{"formula": "amorphous In-Ga oxide (In:Ga = 1:5)", "case": "Ga atom (bonded to 4 O at 1.85 to 1.93 Å), defect-free, quenched sample 5", "xc": "DFT-r2SCAN", "remark": "such values missed their lab check; a learned potential made the glass", "⁷¹Ga quadrupolar coupling constant C_Q [MHz]": 37.4, "electric-field-gradient (EFG) asymmetry η": 0.49}
{"formula": "Ga₂O₃ (amorphous)", "case": "Ga atom (bonded to 4 O; 3.05 Å from the defect) at an O vacancy holding one H (charge -1; as H on metal; the missing O was bonded to 3 Ga; nearest metals Ga at 1.9 Å, Ga at 2.0 Å, Ga at 2.2 Å, Ga at 3.0 Å and Ga at 3.2 Å)", "xc": "DFT-r2SCAN", "remark": "such values missed their lab check; a learned potential made the glass; metals trap two of the electrons", "⁷¹Ga quadrupolar coupling constant C_Q [MHz]": -19.7, "electric-field-gradient (EFG) asymmetry η": 0.70}
{"formula": "a-InGaZnO₄ model prepared by cooling at 3 K/ps", "case": "Ga atom (bonded to 5 O; 3.16 Å from the defect) at an O vacancy with one H 3.4 Å away (charge -1; as H on metal; the missing O was bonded to 2 Ga and 2 Zn; the metals nearest to the vacant site are Zn at 1.3 Å, Zn at 1.6 Å, Ga at 2.3 Å, In at 2.8 Å and Ga at 3.2 Å)", "xc": "LAK on r²SCAN geometries", "remark": "such values missed their lab check; a learned potential made the glass; it may ionize in a larger cell; metals trap two of the electrons, and in HSE06 such forms are almost never as stable as charge +1", "⁷¹Ga quadrupolar coupling constant C_Q [MHz]": -10.2}
{"formula": "a-InGaZnO (In:Ga:Zn = 1:4:1)", "case": "Ga atom (bonded to 4 O at 1.83 to 1.87 Å) (the 3rd highest in coupling of 3 such), defect-free, quenched sample 6", "xc": "HSE06 on r²SCAN geometries", "remark": "such values missed their lab check; a learned potential made the glass", "⁷¹Ga quadrupolar coupling constant C_Q [MHz]": -19.3}
{"formula": "a-InGaZnO (In:Ga:Zn = 4:1:1)", "case": "Ga atom (bonded to 4 O; 3.67 Å from the defect) at interstitial H (charge -1; as a hydroxyl; nearest metals In at 2.5 Å, In at 2.5 Å, Zn at 2.5 Å, In at 2.8 Å and In at 3.0 Å)", "xc": "HSE06 on r²SCAN geometries", "remark": "such values missed their lab check; a learned potential made the glass; metals trap two of the electrons, and in HSE06 such forms are almost never as stable as charge +1; includes a lasting rearrangement of the glass", "⁷¹Ga quadrupolar coupling constant C_Q [MHz]": 21.7}
{"formula": "amorphous oxide of Ga and Zn in the atomic ratio 2:1", "case": "Ga atom (bonded to 5 O; 3.95 Å from the defect) at an O vacancy (charge 0; the missing O was bonded to 2 Ga and 1 Zn; nearest metals Ga at 1.4 Å, Zn at 1.7 Å, Ga at 1.8 Å, Zn at 3.3 Å and Ga at 3.5 Å)", "xc": "LAK on r²SCAN geometries", "remark": "such values missed their lab check; a learned potential made the glass", "⁷¹Ga quadrupolar coupling constant C_Q [MHz]": -8.3}
{"formula": "amorphous Ga-Zn oxide (Ga:Zn = 5:1)", "case": "Ga atom (bonded to 4 O; 2.53 Å from the defect) at interstitial H (charge +1; as a hydroxyl; nearest metals Ga at 2.5 Å, Ga at 2.6 Å, Ga at 3.1 Å, Ga at 3.4 Å and Ga at 3.5 Å)", "xc": "LAK on r²SCAN geometries", "remark": "such values missed their lab check; a learned potential made the glass", "⁷¹Ga quadrupolar coupling constant C_Q [MHz]": -18.8}
{"formula": "a-InGaZnO (In:Ga:Zn = 2:1:3)", "case": "Ga atom (bonded to 4 O; 2.90 Å from the defect) at interstitial H (charge +1; as a hydroxyl; nearest metals Zn at 2.4 Å, Zn at 2.5 Å, Zn at 2.6 Å, Ga at 2.9 Å and Zn at 3.2 Å)", "xc": "HSE06 on r²SCAN geometries", "remark": "such values missed their lab check; a learned potential made the glass; includes a lasting rearrangement of the glass", "⁷¹Ga quadrupolar coupling constant C_Q [MHz]": -6.6}